DFT results

Hg2PaCl5 (I4/mmm, tetragonal); r2SCAN+rVV10; Pa local moment: 0.55 μB